Simulation summary

Q: What does r2SCAN give for HfIn<sub>3</sub>Ir<sub>2</sub>Y<sub>2</sub> [#38]?
A: The rigidity modulus is 41.6 GPa, the Young's modulus of elasticity is 110 GPa, the lateral contraction ratio ν is 0.32, the volumetric mass density is 10.3 g/cm^3, the bulk modulus (K) is 99.7 GPa and the universal elastic anisotropy index is 0.89.

Q: What does r2SCAN give for Ca<sub>4</sub>N<sub>2</sub>Pd [#63]?
A: The rigidity modulus is 34.8 GPa, the Young's modulus of elasticity is 88.7 GPa, the lateral contraction ratio ν is 0.28, the volumetric mass density is 3.58 g/cm^3, the bulk modulus (K) is 66.1 GPa and the universal elastic anisotropy index is 0.13.

Task: estimate the r2SCAN+rVV10 result for La6PSe5 [C2/m].
Answer: rigidity modulus 38.9 GPa, Young's modulus of elasticity 99.5 GPa, lateral contraction ratio ν 0.28, volumetric mass density 6.22 g/cm^3, bulk modulus (K) 75.2 GPa and universal elastic anisotropy index 2.3

Q: What does r2SCAN give for CrMo<sub>14</sub>W [#123]?
A: The rigidity modulus is 126 GPa, the Young's modulus of elasticity is 326 GPa, the lateral contraction ratio ν is 0.29, the volumetric mass density is 10.6 g/cm^3, the bulk modulus (K) is 261 GPa and the universal elastic anisotropy index is 0.24.

Task: estimate the r2SCAN result for CaLa<sub>5</sub>Y<sub>6</sub> [#12].
Answer: rigidity modulus 19.3 GPa, Young's modulus of elasticity 47.7 GPa, lateral contraction ratio ν 0.23, volumetric mass density 4.88 g/cm^3, bulk modulus (K) 30.0 GPa and universal elastic anisotropy index 1.8

Q: What does r2SCAN give for Ge<sub>2</sub>NbZr<sub>2</sub> [#127]?
A: The rigidity modulus is 97.1 GPa, the Young's modulus of elasticity is 240 GPa, the lateral contraction ratio ν is 0.23, the volumetric mass density is 7.55 g/cm^3, the bulk modulus (K) is 149 GPa and the universal elastic anisotropy index is 0.11.

Q: What does r2SCAN give for SrF3 [P21/m]?
A: The rigidity modulus is 21.4 GPa, the Young's modulus of elasticity is 57.9 GPa, the lateral contraction ratio ν is 0.36, the volumetric mass density is 4.30 g/cm^3, the bulk modulus (K) is 64.6 GPa and the universal elastic anisotropy index is 3.3.

Task: estimate the r2SCAN+rVV10 result for As<sub>2</sub>SiTe<sub>3</sub>Y<sub>6</sub> [#12].
Answer: rigidity modulus 46.9 GPa, Young's modulus of elasticity 116 GPa, lateral contraction ratio ν 0.23, volumetric mass density 5.65 g/cm^3, bulk modulus (K) 72.6 GPa and universal elastic anisotropy index 0.83

Task: estimate the r2SCAN result for InN<sub>2</sub>Zr<sub>3</sub> [#194].
Answer: rigidity modulus 103 GPa, Young's modulus of elasticity 258 GPa, lateral contraction ratio ν 0.25, volumetric mass density 7.39 g/cm^3, bulk modulus (K) 169 GPa and universal elastic anisotropy index 0.08

Task: estimate the r2SCAN result for GeInPt [#12].
Answer: rigidity modulus 49.3 GPa, Young's modulus of elasticity 129 GPa, lateral contraction ratio ν 0.31, volumetric mass density 11.2 g/cm^3, bulk modulus (K) 111 GPa and universal elastic anisotropy index 0.74

Q: What does r2SCAN give for ZnGeN2 [I-42d]?
A: The rigidity modulus is 103 GPa, the Young's modulus of elasticity is 261 GPa, the lateral contraction ratio ν is 0.27, the volumetric mass density is 6.09 g/cm^3, the bulk modulus (K) is 187 GPa and the universal elastic anisotropy index is 1.0.

Q: What does r2SCAN+rVV10 give for C<sub>10</sub>H<sub>8</sub>CoN<sub>8</sub>O<sub>2</sub> [#2]?
A: The rigidity modulus is 11.2 GPa, the Young's modulus of elasticity is 28.8 GPa, the lateral contraction ratio ν is 0.28, the volumetric mass density is 1.89 g/cm^3, the bulk modulus (K) is 17.5 GPa and the universal elastic anisotropy index is 2.7.

Task: estimate the r2SCAN result for Al<sub>2</sub>Pd<sub>9</sub>Te [#123].
Answer: rigidity modulus 46.1 GPa, Young's modulus of elasticity 127 GPa, lateral contraction ratio ν 0.37, volumetric mass density 10.4 g/cm^3, bulk modulus (K) 168 GPa and universal elastic anisotropy index 0.88

Task: estimate the r2SCAN result for Al<sub>2</sub>AuPt [#99].
Answer: rigidity modulus 58.7 GPa, Young's modulus of elasticity 156 GPa, lateral contraction ratio ν 0.32, volumetric mass density 11.8 g/cm^3, bulk modulus (K) 146 GPa and universal elastic anisotropy index 2.5

Task: estimate the r2SCAN result for Ba2MoO3F4 [Cc].
Answer: rigidity modulus 27.9 GPa, Young's modulus of elasticity 73.1 GPa, lateral contraction ratio ν 0.31, volumetric mass density 5.25 g/cm^3, bulk modulus (K) 63.2 GPa and universal elastic anisotropy index 0.28

Q: What does r2SCAN give for Cu<sub>4</sub>Ge<sub>2</sub>La [#65]?
A: The rigidity modulus is 53.3 GPa, the Young's modulus of elasticity is 137 GPa, the lateral contraction ratio ν is 0.29, the volumetric mass density is 7.83 g/cm^3, the bulk modulus (K) is 107 GPa and the universal elastic anisotropy index is 0.41.

Task: estimate the r2SCAN+U result for La4Ti9Si4O30 [C2/m].
Answer: rigidity modulus 70.3 GPa, Young's modulus of elasticity 183 GPa, lateral contraction ratio ν 0.30, volumetric mass density 4.72 g/cm^3, bulk modulus (K) 147 GPa and universal elastic anisotropy index 0.57

Q: What does r2SCAN give for Al<sub>2</sub>Cu<sub>2</sub>Se<sub>3</sub>Te [#5]?
A: The rigidity modulus is 30.2 GPa, the Young's modulus of elasticity is 78.8 GPa, the lateral contraction ratio ν is 0.30, the volumetric mass density is 4.93 g/cm^3, the bulk modulus (K) is 66.8 GPa and the universal elastic anisotropy index is 0.75.

Task: estimate the r2SCAN+rVV10 result for Ag2HgSiTeSe3 [Cm].
Answer: rigidity modulus 12.6 GPa, Young's modulus of elasticity 34.2 GPa, lateral contraction ratio ν 0.35, volumetric mass density 6.36 g/cm^3, bulk modulus (K) 37.2 GPa and universal elastic anisotropy index 0.87

Q: What does r2SCAN+rVV10 give for monoclinic KTiPSe5 [C2/m]?
A: The rigidity modulus is 8.4 GPa, the Young's modulus of elasticity is 22.0 GPa, the lateral contraction ratio ν is 0.31, the volumetric mass density is 3.87 g/cm^3, the bulk modulus (K) is 18.6 GPa and the universal elastic anisotropy index is 2.1.

Task: estimate the r2SCAN result for wollastonite (CaSiO3) [P-1].
Answer: rigidity modulus 50.8 GPa, Young's modulus of elasticity 131 GPa, lateral contraction ratio ν 0.29, volumetric mass density 2.91 g/cm^3, bulk modulus (K) 102 GPa and universal elastic anisotropy index 0.66
In the lab, it shows a density of 2.915 g/cm³ (wollastonite, triclinic). In the lab, CaSiO3 (perovskite, Pm-3m) shows a bulk modulus of 236 GPa (X-ray diffraction compression).

Task: estimate the r2SCAN result for AsC<sub>2</sub>Hf<sub>4</sub>Si [#187].
Answer: rigidity modulus 113 GPa, Young's modulus of elasticity 279 GPa, lateral contraction ratio ν 0.23, volumetric mass density 11.2 g/cm^3, bulk modulus (K) 173 GPa and universal elastic anisotropy index 0.19

Q: What does r2SCAN give for Al<sub>2</sub>MgPt<sub>2</sub> [#59]?
A: The rigidity modulus is 35.9 GPa, the Young's modulus of elasticity is 98.8 GPa, the lateral contraction ratio ν is 0.37, the volumetric mass density is 9.39 g/cm^3, the bulk modulus (K) is 131 GPa and the universal elastic anisotropy index is 2.1.

Q: What does r2SCAN give for OsSbTa [#216]?
A: The rigidity modulus is 83.8 GPa, the Young's modulus of elasticity is 221 GPa, the lateral contraction ratio ν is 0.32, the volumetric mass density is 13.8 g/cm^3, the bulk modulus (K) is 206 GPa and the universal elastic anisotropy index is 0.01.

Task: estimate the r2SCAN+rVV10 result for C16H16N2O4 [P-1].
Answer: rigidity modulus 5.9 GPa, Young's modulus of elasticity 15.6 GPa, lateral contraction ratio ν 0.33, volumetric mass density 1.52 g/cm^3, bulk modulus (K) 13.3 GPa and universal elastic anisotropy index 9.3

Task: estimate the r2SCAN result for Bi<sub>3</sub>SSc<sub>5</sub> [#193].
Answer: rigidity modulus 42.8 GPa, Young's modulus of elasticity 108 GPa, lateral contraction ratio ν 0.26, volumetric mass density 7.24 g/cm^3, bulk modulus (K) 74.2 GPa and universal elastic anisotropy index 0.13

Task: estimate the r2SCAN result for As<sub>2</sub>GaLiNa<sub>2</sub> [#64].
Answer: rigidity modulus 25.4 GPa, Young's modulus of elasticity 62.0 GPa, lateral contraction ratio ν 0.22, volumetric mass density 3.67 g/cm^3, bulk modulus (K) 37.1 GPa and universal elastic anisotropy index 0.33

Q: What does r2SCAN give for La2CrC2 [P42/mnm]?
A: The rigidity modulus is 59.1 GPa, the Young's modulus of elasticity is 148 GPa, the lateral contraction ratio ν is 0.25, the volumetric mass density is 6.90 g/cm^3, the bulk modulus (K) is 97.7 GPa and the universal elastic anisotropy index is 0.20.

Task: estimate the r2SCAN result for LaPt2Si2 [P4/nmm].
Answer: rigidity modulus 54.6 GPa, Young's modulus of elasticity 146 GPa, lateral contraction ratio ν 0.34, volumetric mass density 10.6 g/cm^3, bulk modulus (K) 152 GPa and universal elastic anisotropy index 1.4

Task: estimate the r2SCAN result for InMg<sub>4</sub>Pt<sub>2</sub>Si [#187].
Answer: rigidity modulus 51.2 GPa, Young's modulus of elasticity 131 GPa, lateral contraction ratio ν 0.28, volumetric mass density 7.15 g/cm^3, bulk modulus (K) 95.2 GPa and universal elastic anisotropy index 0.45

Q: What does r2SCAN give for Mg2PtZn3 [R-3m]?
A: The rigidity modulus is 61.8 GPa, the Young's modulus of elasticity is 155 GPa, the lateral contraction ratio ν is 0.25, the volumetric mass density is 7.66 g/cm^3, the bulk modulus (K) is 103 GPa and the universal elastic anisotropy index is 0.30.

Q: What does r2SCAN+rVV10 give for C15H13Br2MnN3 [P-1]?
A: The rigidity modulus is 5.1 GPa, the Young's modulus of elasticity is 13.5 GPa, the lateral contraction ratio ν is 0.33, the volumetric mass density is 1.99 g/cm^3, the bulk modulus (K) is 13.0 GPa and the universal elastic anisotropy index is 1.5.